DFT results

[HSE06] L12 Rh3Ta (#221), strontium-on-tantalum substitution (SrTa), 1 in 8: density of states within about 0.4 eV of the Fermi level = 0.405 states/eV per atom
[BLYP] SnAuCu6 (#187): density of states within about 0.4 eV of the Fermi level = 0.302 states/eV per atom
[r2SCAN] Sn2In7 (#162) (remark: doubtful): density of states within about 0.4 eV of the Fermi level = 0.451 states/eV per atom
[r2SCAN] In4AsSb3 (#2), neutral indium antisite on the antimony site (InSb) (site 1 of 2), 32-atom cell: density of states within about 0.4 eV of the Fermi level = 0.475 states/eV per atom
[optB88-vdW] ε-TiO (remark: doubtful: the average over energy may be far from the value at the Fermi level itself, and can even change the other way): density of states within about 0.4 eV of the Fermi level = 0.260 states/eV per atom
[HSE06] AlIn3PSb3 (#160), bismuth-on-antimony substitution (BiSb) (next to 1 Al and 3 In), 16.7% Bi: density of states within about 0.4 eV of the Fermi level = 0.025 states/eV per atom
[HSE06] Nb5Ta2TiC4 (#156), tungsten-on-titanium substitution (WTi), 1 in 4: density of states within about 0.4 eV of the Fermi level = 0.264 states/eV per atom
[r2SCAN] CoTa4Si (#124), neutral tantalum vacancy defect (VTa), 24-atom cell: density of states within about 0.4 eV of the Fermi level = 0.724 states/eV per atom
[vdW-DF3-opt2] ScCaSb (#139): density of states within about 0.4 eV of the Fermi level = 1.020 states/eV per atom
[PBEsol] Ru2BiScO6 (#146) (remark: doubtful: it relaxed to a cell whose proportions differ from the given one's by over 8%): density of states within about 0.4 eV of the Fermi level = 0.660 states/eV per atom
[HISS] Bi2Ti (#70): density of states within about 0.4 eV of the Fermi level = 0.379 states/eV per atom
[MS0] Cu4Ca3Sr (#156): density of states within about 0.4 eV of the Fermi level = 0.582 states/eV per atom